Computed values

According to r2SCAN+rVV10, the (10-10) 180° domain wall in wurtzite Ga$_{0.630}$Sc$_{0.370}$N (the zigzag inversion boundary IDB*, one random arrangement of 216 sites) has an avg. Ga bond length, mid-domain of 1.963 Å, an avg. Sc bond length, mid-domain of 2.079 Å, a mean Ga bond length at the domain wall of 1.959 Å and a mean Sc bond length at the domain wall of 2.077 Å.